r²SCAN ΔSCF on r²SCAN+rVV10 geometries run on non-crystalline SiO₂ carrying 4.1 OH per nm² of surface, O atom (in a molecule with no bond to the surface; bonded to H and C; accepting an H bond from O, donating an H bond to O) of intact adsorbed EtOH, coverage 0.69 per nm² (remark: its lab check passed, but had no case like this; one small patch, and a learned potential made the glass; the surface is metastable, as it has a lower form) finished: core-level O 1s binding energy (from the vacuum level of the adsorbate-free surface, calibrated to one measured line) = 538.57 eV, core-level O 1s binding-energy shift (relative to the substrate's own line) = 0.36 eV, initial-state part of the O 1s shift (relative to the substrate's own line) = -0.02 eV, final-state (screening) part of the O 1s shift (relative to the substrate's own line) = 0.38 eV